Simulation summary

third transition state in the aqueous cleavage of the Sn-O bond of Sn(OH)3-OZn(OH)(H2O)2 (a cluster model of an oxide of In, Ga, Zn or Sn, such as IGZO or ITO) by HF with H3O⁺, 3 further explicit waters, etchant at 1 mol/L, its parts already together, a path on which the metal first binds the new group; at this point: Sn-O breaks by B3LYP-D4/C-PCM => Sn–O distance to the leaving group 2.877 Å
gas-phase reaction of SnCl₂ with CH₃C(O)OH giving Sn(CH₃C(O)O)Cl and HCl by ωB97X-D3(BJ) => distance between the newly bonded Sn and O atoms in the first product 2.23 Å, Mayer bond order of the new Sn-O bond in the first product 0.95, q_Hirshfeld(Sn) in product 1 0.48 e, r(H–Cl) for the bond formed in the second product 1.28 Å, MBO of the newly formed H–Cl bond in product 2 0.99
aqueous Sn(OH)F2-OSn(OH)3, before any attack on the bond shown by the dash by B3LYP-D4/C-PCM => Sn–O distance to the leaving group 1.950 Å